| formula | space group | system | theory | remark | electronic density of states near the Fermi level (within about 0.2 eV) [states/eV per atom] |
|---|---|---|---|---|---|
| Au2Ca2Ba | No. 36 | (110) surface plane, thickness t = 8.3 Å | r²SCAN | doubtful | 0.778 |
| SnZnYb | No. 186 | (10-10) surface plane, thickness t = 15.9 Å | optB86b-vdW | doubtful | 0.425 |
| In2PtSc | No. 139 | (100) surface plane, thickness t = 9.0 Å | r²SCAN+SOC | doubtful | 0.497 |
| SnVTi2 | - | (110)-oriented film, approximately 12 Å thick, indexed in the ordered unit cell, with Pb on the outermost Sn sites | BEEF-vdW | doubtful: the cells may be in different spin or electronic states, so their differences needn't come from the stated change | 1.112 |